crystal	space group	system	method	remark	result
lithium azide	R3̄m, #166	(112̄0) slab, 9.7 Å thick	LAK	-	valence band maximum below the vacuum level 6.18 eV
NbOCl₂Br	C2, #5	substitutional Te on the Br site (Te_{Br}), 1 in every 6 substituted	MS1	-	net magnetic moment of the simulation cell (spin only) 0.999 μ_B; maximum local spin moment 0.497 μ_B
ordered Ba₂CN₂BrI₀.₅Cl₀.₅	P1, #1	-	TM	-	m_e* 0.48 m0
Pd₃S₄	Fd3̄m, #227	neutral S-on-Pd antisite defect (S_{Pd}) (6-fold site), 56-site supercell	DFT-r2SCAN	-	average outward displacement of the defect's nearest neighbors 0.014 angstrom; displacement d_max of the most displaced host atom 0.059 angstrom
ordered La₄SbSe₂.₅S₀.₅	Fmmm, #69	dopants on nearby sites	DFT-r2SCAN	-	shortest S–S distance 4.349 angstrom
BaMn₂Bi₂	P2₁/m, #11	-	DFT-HSE06	not the ground state; doubtful: it relaxed to a cell whose proportions differ from the given one's by over 8%	net magnetization 1.98 μ_B/atom
Mn₂FePdNi₂	P4mm, #99	(110) slab, 3.9 Å thick	PBEsol+DMFT	-	computed E_gap 0.00 eV
Ru2Co	P-6m2	(11-20) surface, 6.6 Å film	DFT-r2SCAN	-	E_vac − E_F 4.38 eV
Zr₂RuGa₈	P4/mmm, #123	neutral Ru vacancy (V_{Ru}), 44-site supercell	HSEsol	-	density of electronic states g(E) within roughly 0.4 eV on either side of the Fermi level 0.329 states/eV per atom
ZnTe	P6422	Ga substituting for Zn, 1 in 12	DFT-r2SCAN	doubtful	net magnetic moment of the simulation cell (spin only) 0.333 μ_B; maximum local spin moment 0.066 μ_B
CaV₂O₄	Cmcm, #63	substitutional Ti on the vanadium site (Ti_{V}), 1 in every 12 substituted	r2SCAN+rVV10	-	density of electronic states g(E) within roughly 0.4 eV on either side of the Fermi level 0.353 states/eV per atom; spin polarization P close to the Fermi level 86.34 %; net magnetic moment of the simulation cell (spin only) 22.78 μ_B; maximum local spin moment 1.821 μ_B
CsF2	I4/mmm	(001) surface, 10.7 Å film	DFT-r2SCAN	-	mean nearest-neighbour distance 2.244 angstrom; slab thickness d between the centres of the outermost atoms 9.021 angstrom; closest atom–atom distance 1.967 angstrom
Co₃Ni₂Cu₅	P3m1, #156	-	PET-OMat-S (machine-learned potential)	-	elastic tensor component C44 51.28 GPa; Hill-averaged Poisson ratio 0.325
In₂AlPAs₂	P3̄m1, #164	neutral As vacancy (V_{As}), 24-site supercell	DFT-HSE06	-	density of electronic states g(E) within roughly 0.4 eV on either side of the Fermi level 0.244 states/eV per atom
Ba2Se3	P-1	-	DFT-PBEsol	-	computed minimum direct band gap 1.330 eV
C14 NbCo₂	-	-	DFT-PBEsol	-	density of electronic states g(E) within roughly 0.4 eV on either side of the Fermi level 1.466 states/eV per atom; spin polarization P close to the Fermi level -5.59 %; maximum local spin moment 0.502 μ_B